| Crystal | Case | Method | Remark | Change in adsorption energy relative to the clean surface (positive = weaker binding) [eV] |
|---|---|---|---|---|
| Zn(C₂H₅)₂ coadsorbed with acac on Mo(110) (acac preadsorbed at 2.3 nm⁻²) | 1.75 nm² cell, acac: acetylacetonate | RPBE//rev-vdW-DF2 | the same calculation in rev-vdW-DF2 missed its lab check on clean surfaces; it may split as it lands; an adsorbed state may be short-lived; the layer has a lower arrangement that the search missed; the clean surface's cell may differ in width | 1.22 |
| COOH adsorbed on Ru(0001) precovered with 2,3-dimethylbutadiene at 1.3 molecules per nm² | 1.59 nm² cell, dmbd: 2,3-dimethylbutadiene | rev-vdW-DF2 | this method missed its lab check on clean surfaces; the clean surface's cell may differ in width | -0.22 |